First-principles data

Calculations on monoclinic In₄AlP₃N₂ (space group Cm, no. 8) with r²SCAN yield an average nearest-neighbor distance around P (CN = 4) of 2.486 Å and an average nearest-neighbor distance around N (CN = 4) of 2.182 Å.
Calculations on InAl7N5AsP2 (space group Pm) with r²SCAN yield an average nearest-neighbor distance around P (CN = 4) of 2.277 Å and an average nearest-neighbor distance around As (CN = 4) of 2.356 Å.
Calculations on monoclinic In₃GaAsP₃ (space group Pm, no. 6) with HSE yield an average nearest-neighbor distance around P (CN = 4) of 2.516 Å and an average nearest-neighbor distance around As (CN = 4) of 2.580 Å.
With HSE, we obtain for ZnGa2SiAs2P2 (space group Fmm2) an average nearest-neighbor distance around P (CN = 4) of 2.360 Å.
Calculations on monoclinic Sr₃P₂ (space group C2/m, no. 12) with HSE yield an average nearest-neighbor distance around P (CN = 4) of 3.031 Å.
Calculations on alpha-BaZrP2O8 (space group C2/m) with HSE yield an average nearest-neighbor distance around P (CN = 4) of 1.534 Å.